Computed values

Compound  Space group  Functional  Remark  Result
Ni8MnO9  P-31m  r2SCAN+U  -  maximum atomic magnetic moment μ_max 4.18 μ_B; saturation magnetization 0.00 T; E(lowest non-FM order) − E(FM) -101 meV per magnetic atom
orthorhombic ScY2Si2  #62  r2SCAN  the magnetic order is undecided  maximum atomic magnetic moment μ_max 0.15 μ_B; saturation magnetization 0.09 T; absolute spin polarisation at the Fermi level 74 %
tetragonal Al2CuSc  #123  r2SCAN  -  maximum atomic magnetic moment μ_max 0.39 μ_B; saturation magnetization 0.00 T; absolute spin polarisation at the Fermi level 0.00 %; E(lowest non-FM order) − E(FM) -4 meV per magnetic atom
monoclinic Nb2SnSeS4  #14  r2SCAN+rVV10  -  maximum atomic magnetic moment μ_max 0.39 μ_B; saturation magnetization 0.00 T; absolute spin polarisation at the Fermi level 0.00 %; E(lowest non-FM order) − E(FM) -11 meV per magnetic atom
cubic SnCoMnLi  #216  r2SCAN  -  maximum atomic magnetic moment μ_max 3.81 μ_B; saturation magnetization 0.00 T; absolute spin polarisation at the Fermi level 0.00 %; E(lowest non-FM order) − E(FM) -34 meV per magnetic atom
orthorhombic NiCo9Fe5Si5  #31  r2SCAN  the magnetic order is undecided  maximum atomic magnetic moment μ_max 3.10 μ_B; saturation magnetization 1.53 T; absolute spin polarisation at the Fermi level 35 %; E(lowest non-FM order) − E(FM) 1 meV per magnetic atom
tetragonal Cr4Ba2NaP4  #107  r2SCAN+rVV10  -  maximum atomic magnetic moment μ_max 2.93 μ_B; saturation magnetization 0.00 T; absolute spin polarisation at the Fermi level 0.00 %; E(lowest non-FM order) − E(FM) -186 meV per magnetic atom
MgNi4O8  R-3m  r2SCAN+U  -  maximum atomic magnetic moment μ_max 1.70 μ_B; saturation magnetization 0.00 T; E(lowest non-FM order) − E(FM) -5 meV per magnetic atom
orthorhombic GeVO4  #63  HSE06  the magnetic order is undecided  maximum atomic magnetic moment μ_max 0.77 μ_B; saturation magnetization 0.00 T; E(lowest non-FM order) − E(FM) -1 meV per magnetic atom
tetragonal Bi2W10Ti4KRb  #129  r2SCAN+rVV10  the magnetic order is undecided  maximum atomic magnetic moment μ_max 1.48 μ_B; absolute spin polarisation at the Fermi level 9 %
rhombohedral Sc10RbO3  #160  r2SCAN  the magnetic order is undecided  maximum atomic magnetic moment μ_max 0.47 μ_B; saturation magnetization 0.12 T; absolute spin polarisation at the Fermi level 18 %; E(lowest non-FM order) − E(FM) -3 meV per magnetic atom
rhombohedral TiMn8Sr5Ba4O27  #160  r2SCAN+U  -  maximum atomic magnetic moment μ_max 2.57 μ_B; saturation magnetization 0.00 T; E(lowest non-FM order) − E(FM) -81 meV per magnetic atom
pyrochlore Ru2Tl2O7  -  r2SCAN  the magnetic order is undecided  maximum atomic magnetic moment μ_max 1.11 μ_B; saturation magnetization 0.00 T
BiFeCl4  P4/nnc  r2SCAN  -  maximum atomic magnetic moment μ_max 3.41 μ_B; saturation magnetization 0.00 T; E(lowest non-FM order) − E(FM) -5 meV per magnetic atom
monoclinic GdHf16VC9N36  #8  r2SCAN  the magnetic order is undecided  maximum atomic magnetic moment μ_max 6.82 μ_B; saturation magnetization 0.10 T; E(lowest non-FM order) − E(FM) 0.0 meV per magnetic atom
monoclinic Mo2FeBa3O12  #15  r2SCAN  -  maximum atomic magnetic moment μ_max 1.28 μ_B; saturation magnetization 0.00 T; E(lowest non-FM order) − E(FM) -2 meV per magnetic atom
Ti6ZnSb  P-6m2  r2SCAN+rVV10  the magnetic order is undecided  maximum atomic magnetic moment μ_max 0.32 μ_B; saturation magnetization 0.00 T; absolute spin polarisation at the Fermi level 0.00 %; E(lowest non-FM order) − E(FM) -1 meV per magnetic atom
Ag16Cd7Mn2Sn7Te24S6I2  Cm  r2SCAN+rVV10  -  maximum atomic magnetic moment μ_max 4.37 μ_B; saturation magnetization 0.00 T; E(lowest non-FM order) − E(FM) -2 meV per magnetic atom
tetragonal NiPb2F6  #139  r2SCAN+U  -  maximum atomic magnetic moment μ_max 1.72 μ_B; saturation magnetization 0.00 T; E(lowest non-FM order) − E(FM) -57 meV per magnetic atom
orthorhombic CoTa  #63  r2SCAN  -  maximum atomic magnetic moment μ_max 0.82 μ_B; saturation magnetization 0.00 T; absolute spin polarisation at the Fermi level 0.00 %; E(lowest non-FM order) − E(FM) -13 meV per magnetic atom
trigonal Ta8Na3N12  #162  r2SCAN  the magnetic order is undecided  maximum atomic magnetic moment μ_max 0.04 μ_B; saturation magnetization 0.04 T; absolute spin polarisation at the Fermi level 13 %
hexagonal GdHS  #187  r2SCAN  -  maximum atomic magnetic moment μ_max 6.84 μ_B; saturation magnetization 0.00 T; E(lowest non-FM order) − E(FM) -4 meV per magnetic atom
KSr7Ir4Ta4O24  R3  r2SCAN  the magnetic order is undecided  maximum atomic magnetic moment μ_max 0.12 μ_B; saturation magnetization 0.02 T; absolute spin polarisation at the Fermi level 60 %; E(lowest non-FM order) − E(FM) 3 meV per magnetic atom
tetragonal RuZr2ThBa24O32  #123  r2SCAN  -  maximum atomic magnetic moment μ_max 2.13 μ_B; saturation magnetization 0.04 T
SrNb7Mo2NS17  Cm  r2SCAN  -  maximum atomic magnetic moment μ_max 0.29 μ_B; saturation magnetization 0.00 T; absolute spin polarisation at the Fermi level 0.00 %; E(lowest non-FM order) − E(FM) -4 meV per magnetic atom
orthorhombic BeNi47Mn15B  #44  PBEsol  -  maximum atomic magnetic moment μ_max 2.98 μ_B; saturation magnetization 1.13 T; absolute spin polarisation at the Fermi level 15 %; E(lowest non-FM order) − E(FM) 31 meV per magnetic atom
monoclinic TaSc3C3  #12  r2SCAN+rVV10  the magnetic order is undecided  maximum atomic magnetic moment μ_max 0.04 μ_B; saturation magnetization 0.06 T; absolute spin polarisation at the Fermi level 48 %
NiV2O6  C2/m  r2SCAN+U  the magnetic order is undecided  maximum atomic magnetic moment μ_max 1.68 μ_B; saturation magnetization 0.20 T; E(lowest non-FM order) − E(FM) 0.0 meV per magnetic atom
TiCoCu2  Pmmn  r2SCAN  -  maximum atomic magnetic moment μ_max 0.93 μ_B; saturation magnetization 0.00 T; absolute spin polarisation at the Fermi level 0.00 %; E(lowest non-FM order) − E(FM) -24 meV per magnetic atom
zircon-type AmSiO4  -  r2SCAN  the magnetic order is undecided  maximum atomic magnetic moment μ_max 4.65 μ_B; saturation magnetization 0.77 T; E(lowest non-FM order) − E(FM) 0.0 meV per magnetic atom
hexagonal CoMnAs2  #187  r2SCAN  -  maximum atomic magnetic moment μ_max 3.71 μ_B; saturation magnetization 0.82 T; absolute spin polarisation at the Fermi level 54 %; E(lowest non-FM order) − E(FM) 14 meV per magnetic atom
tetragonal TiScO  #129  r2SCAN  -  maximum atomic magnetic moment μ_max 0.59 μ_B; saturation magnetization 0.00 T; absolute spin polarisation at the Fermi level 0.00 %; E(lowest non-FM order) − E(FM) -32 meV per magnetic atom